First-principles data

Task: estimate the rev-vdW-DF2 result for *SiCl4 → *SiCl3 + *Cl on the Ni/Si-terminated NiSi(111) facet.
Answer: Si-Cl bond length in the transition state (breaking bond) 2.13 angstrom, ν_imag of the transition state (magnitude, slab frozen) 107 1/cm, total net Bader charge of the adsorbed species in the TS geometry -0.22 e and ZPE correction to the forward barrier -0.02 eV

Q: What does rev-vdW-DF2 give for the reaction SiCl* → Cl* + Si* on Si-terminated TiSi(210) (axes b < c < a)?
A: The Si-Cl bond length in the transition state (breaking bond) is 2.63 angstrom, the ν_imag of the transition state (magnitude, slab frozen) is 67 1/cm, the total net Bader charge of the adsorbed species in the TS geometry is -0.71 e and the ZPE correction to the forward barrier is -0.02 eV.

Q: What does rev-vdW-DF2 give for the reaction SiH2Cl* → SiH2* + Cl* on Rh(211)?
A: The Si-Cl bond length in the transition state (breaking bond) is 2.51 angstrom, the ν_imag of the transition state (magnitude, slab frozen) is 86 1/cm, the total net Bader charge of the adsorbed species in the TS geometry is 0.40 e and the ZPE correction to the forward barrier is -0.01 eV.

Task: estimate the rev-vdW-DF2 result for the reaction SiH2Cl2* → SiH2Cl* + Cl* on Si/Ti-terminated C54-TiSi2(131) (axes a < b < c) (remark: it probably has a faster way to split).
Answer: Si-Cl bond length in the transition state (breaking bond) 3.73 angstrom, ν_imag of the transition state (magnitude, slab frozen) 59 1/cm, total net Bader charge of the adsorbed species in the TS geometry -0.93 e and ZPE correction to the forward barrier 0.00 eV

Task: estimate the rev-vdW-DF2 result for surface decomposition of SiCl2N(CH3)2* to SiClN(CH3)2* + Cl* on the Si termination of Mo3Si(110).
Answer: Si-Cl bond length in the transition state (breaking bond) 2.67 angstrom, ν_imag of the transition state (magnitude, slab frozen) 95 1/cm, total net Bader charge of the adsorbed species in the TS geometry -0.52 e and ZPE correction to the forward barrier -0.02 eV

Task: estimate the rev-vdW-DF2 result for SiCl2OH* dissociation to SiClOH* + Cl* over the hexagonal MoSi2(10-11) surface with Si termination.
Answer: Si-Cl bond length in the transition state (breaking bond) 2.80 angstrom, ν_imag of the transition state (magnitude, slab frozen) 94 1/cm, total net Bader charge of the adsorbed species in the TS geometry -0.79 e and ZPE correction to the forward barrier -0.03 eV

Q: What does rev-vdW-DF2 give for *SiCl3I → *SiCl2I + *Cl on the Co/Si-terminated CoSi(100) facet (remark: DFT didn't follow the whole path)?
A: The Si-Cl bond length in the transition state (breaking bond) is 2.13 angstrom, the ν_imag of the transition state (magnitude, slab frozen) is 83 1/cm, the total net Bader charge of the adsorbed species in the TS geometry is -0.15 e and the ZPE correction to the forward barrier is -0.01 eV.

Q: What does rev-vdW-DF2 give for the reaction SiCl2F2* → SiClF2* + Cl* on Si-terminated PtSi(011) (axes b < a < c)?
A: The Si-Cl bond length in the transition state (breaking bond) is 2.15 angstrom, the ν_imag of the transition state (magnitude, slab frozen) is 42 1/cm, the total net Bader charge of the adsorbed species in the TS geometry is -0.28 e and the ZPE correction to the forward barrier is -0.03 eV.